First-principles data

- Co3NiV2Si6 (Fmm2): DFT (LDA) (remark: doubtful: it includes the strain energy of another functional's geometry) energy of mixing from Co2VSi3 and Ni2VSi3 in the P-4m2 structure -28.18 meV/atom